First-principles data

Calculations on a neutral O vacancy (next to 2 Al, 1 In and 1 Mg) in MgInAlO4 (Imma) (28-atom cell) with GGA-PBE yield a theoretical widest gap near the Fermi level of 2.050 eV and a theoretical gap between filled and empty levels of 2.050 eV. Calculations on a neutral germanium vacancy defect in ordered Ge0.5Si0.5O2 (Cmmm) (+1.6% equibiaxial strain parallel to (001) ({001} of the underlying tetragonal lattice), 24-atom simulation cell, pure elements as reservoirs) with GGA-PBEsol (remark: doubtful: it includes the strain energy of another functional's geometry) yield a formation energy of 10.8 eV. Calculations on a neutral germanium antisite on the carbon site in Sn3CGe2 (P3m1) (24-atom cell, chemical potentials of the pure elements) with GGA-PBEsol yield a formation energy of -2.8 eV. Calculations on ordered Si0.5Ge0.5 (P3m1) with LDA yield a lattice constant a of 3.875 Å and a lattice constant c of 19.22 Å.